Formula  Symmetry  Case  Functional  Remark  Directional harmonic mean hole mass ⟨1/mh*⟩⁻¹ [m_0]
Ge₂O₆SnZr  I4mm  -  PW91  -  2.019
titanium orthosilicate  F4̄3m  -  BLYP  doubtful  1.664
Al4PAs3  Cm  on the lattice of Ga4PAs3  r²SCAN  -  0.360
yttrium scandium gallium nitride (YSc₂GaN₄)  Cm  -  revTPSS  -  0.603
CdZn2S2Te  Imm2  on the lattice of MgZn2S2Te  GGA-PBE  -  0.521
zinc indium gallium oxide (Zn₃InGaO₆)  R3m  uniaxial strain ε = +3% along [0001]  PBE+D3(BJ)  -  0.861
Al₃As₂P  Cmc2₁  -  RPBE  -  0.361
barium lead titanium oxide (BaPbTi₂O₆)  Pmm2  -  GGA-PBEsol  doubtful  0.883